triclinic SiAs4Se8 (No. 2)
functional: DFT (r2SCAN)
high-frequency dielectric constant ε∞ (r2SCAN): 6.99

Ti3W13 (Pm-3m)
functional: DFT (r2SCAN)
total magnetic moment per atom: 0.00 μB per atom